Computed values

Task: estimate the hybrid DFT (HSE06) result for oxygen substituting for antimony in cubic ordered AlSb₀.₁₂₅As₀.₈₇₅ (space group F4̄3m).
Answer: free-to-bound emission linewidth at 300 K (hole capture in charge state 0) 0.39 eV

Task: estimate the r2SCAN with HSE06 band edges result for a tantalum monovacancy in β-NOTa (space group P2₁/c).
Answer: full width at half maximum of the emission band at 300 K for electron capture at charge -3 0.47 eV

Task: estimate the r2SCAN with HSE06 band edges result for Cr on Li's site in Li4InAsO6 (space group C2) (site 2a at 0 0.67 0).
Answer: free-to-bound emission linewidth at 300 K (hole capture in charge state +1) 0.74 eV

Q: What does r2SCAN with HSE06 band edges give for interstitial oxygen in monoclinic CCuLiO₃ (space group P2₁/c) (remark: further charges may be stable)?
A: The free-to-bound emission linewidth at 300 K (hole capture in charge state -2) is 0.49 eV.